Simulation summary

gas-phase reaction Al(CH3)3 + Si(OH)3(Si(OH)3) → Al(Si(OH)3)(CH3)2 + Si(OH)3(CH3), second reactant: a molecular model of an oxygen vacancy, which is an Si-Si bond; surface modeled: silica
functional: ωB97X-D3(BJ)
remark: another of the model's groups binds in the highest saddle, which may lie too low
zero-point correction to the barrier measured from the separated reactants for step 2 of 2 on the singlet pathway: 12.0 kJ/mol